When the etch step (*NH)SiF(CH3)2 + H2O(g) → *NH2 + SiF(CH3)2(OH)(g) (H2O breaking the last Si-N back bond) on α-cristobalite SiO2(101) with 4.9 single silanols per nm² (1.63 nm² cell) is calculated with HSE06-D3(BJ)//r²SCAN+rVV10 with a ωB97M-V cluster correction (remark: not checked against measurements), the adsorption energy ΔE_ads of the unreacted species (more negative = more strongly bound) is -0.52 eV, the E_rxn (non-interacting products minus non-interacting reactants) is 0.01 eV, the E(adsorbed products) − E(separated reactants) is -0.64 eV and the desorption energy of the gas-phase product is 0.65 eV.
We ran r²SCAN+rVV10 on the reaction O-H* + B(NMe2)3 → O-B(NMe2)2* + HNMe2 (first ligand exchange) on hydroxylated α-Al2O3(0001), with 15.3 bridging OH per nm² (1.37 nm² supercell) (remark: not checked against measurements) and found that its binding energy of the reactant to the surface (negative if bound) is -0.82 eV, its E_rxn (non-interacting reactants to non-interacting products) is 0.31 eV, its E(separated products) − E(separated reactants) at the best site found is 0.13 eV, its ΔE_rxn from separated reactants to products still adsorbed on the surface is -0.22 eV and its desorption energy E_des of the gaseous product is 0.53 eV.
We ran RPBE//r²SCAN+rVV10 on the etch step (*N)2Si(OH)2 + HF(g) → (*N)SiF(OH)2 + *NH (HF breaking the Si-N back bond; once the site has reacted with 1 H2O; the site also has a dative bond to *NH2) on β-Si3N4(0001) with 6.0 NH2 and 6.0 NH per nm² (1.50 nm² cell) (remark: not checked against measurements) and found that its adsorption energy ΔE_ads of the unreacted species (more negative = more strongly bound) is -0.54 eV.
When the reaction Si-H* + BCl3 → Si-Cl* + BHCl2 (ligand's swap with surface hydrogen) on Si(100)-(2×1), with one H on each dimer atom (1.18 nm² cell) is calculated with r²SCAN+rVV10 (remark: not checked against measurements), the binding energy of the reactant to the surface (negative if bound) is -0.27 eV, the E_rxn (non-interacting reactants to non-interacting products) is -0.22 eV, the ΔE_rxn from separated reactants to products still adsorbed on the surface is -0.31 eV and the desorption energy E_des of the gaseous product is 0.10 eV.
When the reaction B(CH3)3(g) → B(CH3)2* + CH3* (dissociative adsorption; B(CH3)2 goes to the C atom and CH3 to the Si atom) at an atom of a step's edge and the lower terrace's nearest (bare C and bare Si) on otherwise H-terminated 4H-SiC(0001) with bilayer steps (2.62 nm² surface cell) is calculated with RPBE//r²SCAN+rVV10 (remark: not checked against measurements), the E_ads of the unreacted molecule (negative = bound) is 0.19 eV and the product energy referenced to the separated reactants is -1.26 eV.
We ran r²SCAN+rVV10 on the reaction ZrCl4 → ZrCl3* + Cl* (dissociative adsorption) on bare anatase TiO2(101) (1.16 nm² supercell) (remark: not checked against measurements) and found that its binding energy of the reactant to the surface (negative if bound) is -2.67 eV, its final-state energy referenced to the separated reactants is -1.89 eV and its ΔE from the isolated reactants to the product at the lowest-energy site found is -2.15 eV.
When the reaction OH* + H2O2 → OOH* + H2O (surface group's replacement) on hydroxylated bixbyite In2O3(111) with 3.4 bridging OH/nm² (1.78 nm² surface cell) is calculated with ωB97M-V//r²SCAN+rVV10 (remark: not checked against measurements), the E_ads of the unreacted molecule (negative = bound) is -1.39 eV, the reaction energy with both reactants and products at infinite separation is -0.37 eV, the reaction energy to the adsorbed product state, referenced to the separated reactants, before desorption is -1.04 eV and the E_des of the gaseous product is 0.67 eV.
When the ligand transfer F* + SiCl4 → Cl* + SiFCl3, which hands Cl to a top Ga atom (originally bonded to 5 F; already with 1 Cl in place of as many F) on fivefold-coordinated site on GaF3(01-12) (2.01 nm² surface cell) is calculated with rev-vdW-DF2//r²SCAN+rVV10 (remark: not checked against measurements), the adsorption energy E_ads prior to reaction, with negative values for exothermic adsorption is -0.42 eV.
We ran ωB97M-V//r²SCAN+rVV10 on the reaction O-Co(C5H5)* + H2O → O-Co(OH)* + CpH (co-reactant's ligand exchange; following O-H* + CoCp2 → O-Co(C5H5)* + CpH; the grafted Co is bonded to two O of the surface) on hydroxylated monoclinic HfO2(-111) with 2.3 terminal and 2.3 bridging OH/nm² (1.31 nm² surface cell) (remark: not checked against measurements) and found that its E_ads of the unreacted molecule (negative = bound) is -1.38 eV, its reaction energy with both reactants and products at infinite separation is 0.23 eV, its reaction energy to the adsorbed product state, referenced to the separated reactants, before desorption is -0.53 eV and its E_des of the gaseous product is 0.76 eV.
We ran HSE06-D3(BJ)//r²SCAN+rVV10 on the reaction SiH3(NiPr2) → SiH3* + NiPr2* (dissociative adsorption) on unpassivated Ge(100) p(2×2) surface with buckled dimers (1.28 nm² surface cell) (remark: not checked against measurements) and found that its E_ads of the unreacted molecule (negative = bound) is -1.12 eV, its product energy referenced to the separated reactants is -1.22 eV and its reaction energy relative to the separated reactants, product at the best site found is -1.71 eV.
We ran RPBE//r²SCAN+rVV10 on the etch step *Zn + *OH + HF(g) → *Zn-F + H2O(g) (HF turning OH into H2O, with its F going to Zn) on a-InGaZnO4 with 6.9 OH/nm² (1.16 nm² surface cell) (remark: not checked against measurements; one patch of a glass that a learned potential made; the surface is metastable, as it has a lower form) and found that its adsorption energy E_ads prior to reaction, with negative values for exothermic adsorption is -0.66 eV, its energy of the separated products relative to the separated reactants is 0.29 eV, its E_rxn at the best site found, isolated reactants to isolated products is -0.34 eV and its reaction energy to the adsorbed products, referenced to the separated reactants, excluding desorption is -0.65 eV.
When the ligand transfer Cl* + Si(CH3)3(NMe2) → NMe2* + SiCl(CH3)3, which hands NMe2 to a top Mg atom (originally bonded to 5 Cl) on MgCl2(10-14) facet (1.56 nm² surface cell) is calculated with HSE06-D3(BJ)//r²SCAN+rVV10 (remark: not checked against measurements), the adsorption energy E_ads prior to reaction, with negative values for exothermic adsorption is -1.09 eV, the energy of the separated products relative to the separated reactants is 0.42 eV and the reaction energy to the adsorbed products, referenced to the separated reactants, excluding desorption is 0.98 eV.
We ran rev-vdW-DF2//r²SCAN+rVV10 on the reaction TiCl4 → TiCl3* + Cl* (dissociative adsorption) on clean nickel (111) surface (0.83 nm² surface cell) (remark: not checked against measurements) and found that its E_ads of the unreacted molecule (negative = bound) is -1.95 eV, its product energy referenced to the separated reactants is -1.81 eV and its reaction energy relative to the separated reactants, product at the best site found is -2.07 eV.
We ran rev-vdW-DF2//r²SCAN+rVV10 on the reaction H2O → OH* + H* (dissociative adsorption) on bare Nb(110) (1.23 nm² cell) (remark: not checked against measurements) and found that its E_ads of the unreacted molecule (negative = bound) is -0.68 eV and its product energy referenced to the separated reactants is -2.90 eV.
When the ligand transfer O* + SiF4 → O-SiF3* + F*, which hands F to a top Zr atom (originally bonded to 6 O) on bare monoclinic ZrO2(-111) (1.33 nm² cell) is calculated with ωB97M-V//r²SCAN+rVV10 (remark: not checked against measurements), the adsorption energy E_ads prior to reaction, with negative values for exothermic adsorption is -2.09 eV and the energy of reaction, separated reactants to product is -2.20 eV.
We ran rev-vdW-DF2//r²SCAN+rVV10 on the ligand transfer F* + Ti(NMe2)4 → NMe2* + TiF(NMe2)3, which hands NMe2 to a top Li atom (originally bonded to 5 F) on LiF(100) facet (1.18 nm² surface cell) (remark: not checked against measurements) and found that its adsorption energy E_ads prior to reaction, with negative values for exothermic adsorption is -0.39 eV, its energy of the separated products relative to the separated reactants is 1.68 eV, its reaction energy to the adsorbed products, referenced to the separated reactants, excluding desorption is 1.63 eV and its desorption energy (E_des) of the gas-phase product is 0.04 eV.
We ran RPBE//r²SCAN+rVV10 on the reaction N-Ta(NtBu)(NEt2)2* + NH2 → N-Ta(NtBu)(NEt2)(NEtCHMe)* + NH3 (hydrogen abstraction by a radical; following N-H* + Ta(NtBu)(NEt2)3 → N-Ta(NtBu)(NEt2)2* + HNEt2; the grafted Ta is bonded to one N of the surface) on θ-TaN(0001) with 1 ML NH on the bulk-continuation N sites (0.89 nm² surface cell) (remark: not checked against measurements; a structure isn't fully relaxed; its electronic state is in doubt) and found that its E_ads of the unreacted molecule (negative = bound) is -0.18 eV, its reaction energy with both reactants and products at infinite separation is -1.20 eV, its energy of the separated products relative to the separated reactants, at the best site found is -1.99 eV and its reaction energy to the adsorbed product state, referenced to the separated reactants, before desorption is -1.14 eV.
When the reaction MeOH → OMe* + H* (dissociative adsorption) on bare GaN film surface, (10-10) orientation (0.99 nm² surface cell) is calculated with rev-vdW-DF2//r²SCAN+rVV10 (remark: not checked against measurements), the E_ads of the unreacted molecule (negative = bound) is -1.05 eV, the product energy referenced to the separated reactants is -1.94 eV and the reaction energy relative to the separated reactants, product at the best site found is -2.19 eV.
When the reaction CBr4(g) → CBr3* + Br* (dissociative adsorption; CBr3 goes to the P atom and Br to the In atom) at two top atoms that face each other across a trough (bare In and bare P) on clean (110)-oriented InP surface (1.47 nm² surface cell) is calculated with RPBE//r²SCAN+rVV10 (remark: not checked against measurements), the E_ads of the unreacted molecule (negative = bound) is 0.10 eV and the reaction energy relative to the separated reactants, product at the best site found is -0.68 eV.
We ran ωB97M-V//r²SCAN+rVV10 on the ligand transfer F* + SiFCl3 → Cl* + SiF2Cl2, which hands Cl to a top Zn atom (originally bonded to 4 F and 1 O) on fluorinated wurtzite ZnO(10-10), with 11.9 F per nm² (1.34 nm² cell) (remark: not checked against measurements; the surface is metastable, as it has a lower form) and found that its adsorption energy E_ads prior to reaction, with negative values for exothermic adsorption is -0.52 eV, its energy of the separated products relative to the separated reactants is -1.07 eV, its reaction energy to the adsorbed products, referenced to the separated reactants, excluding desorption is -1.57 eV and its desorption energy (E_des) of the gas-phase product is 0.50 eV.
When the ligand transfer F* + SiHCl(CH3)2 → H* + SiFCl(CH3)2, which hands H to a top Mg atom (originally bonded to 5 F) on MgF2(110) facet (1.58 nm² surface cell) is calculated with HSE06-D3(BJ)//r²SCAN+rVV10 (remark: not checked against measurements), the adsorption energy E_ads prior to reaction, with negative values for exothermic adsorption is -1.07 eV and the reaction energy to the adsorbed products, referenced to the separated reactants, excluding desorption is 0.56 eV.
When the etch step (*C)2(*CH)CH + HCl(g) → (*C)(*CH)CHCl + *CH (HCl breaking the C-C back bond) on diamond(100)-(2×1):H, one H per dimer carbon atom (1.01 nm² surface cell) is calculated with HSE06-D3(BJ)//r²SCAN+rVV10 with a ωB97M-V cluster correction (remark: not checked against measurements), the adsorption energy ΔE_ads of the unreacted species (more negative = more strongly bound) is -0.13 eV and the relative energy of the product (separated reactants = 0) is 3.44 eV.
When the etch step *GaBr + Br2(g) → *GaBr-Br + Br (on 1 As), where Br is shared with Ga (Br2 splitting its Br-Br bond; once the site has reacted with 1 Br2) on GaAs(110) (clean surface) (1.35 nm² surface cell) is calculated with RPBE//r²SCAN+rVV10 (remark: not checked against measurements), the adsorption energy ΔE_ads of the unreacted species (more negative = more strongly bound) is -0.23 eV and the relative energy of the product (separated reactants = 0) is -0.85 eV.